DFT results

* triclinic NbMo$_{3}$Se$_{6}$Te$_{2}$ in P1, #1, point defect Sb$_\text{Se}$ (site 1 of 6), sublattice concentration 1/12: r2SCAN+D3(BJ) (remark: doubtful: the average over energy may be far from the value at the Fermi level itself, and can even change the other way) density of states within about 0.4 eV of the Fermi energy 0.428 states/eV per atom
* trigonal FrK$_{2}$F$_{3}$ in P-3m1, #164, point defect Ba$_\text{Fr}$, sublattice concentration 1/9: r2SCAN meta-GGA lattice parameter a 3.974 Å, length of lattice vector c 9.686 Å, average bond length at the dopant site (6 nearest neighbors) 2.639 Å, relative variation of the volume per atom 0.151 %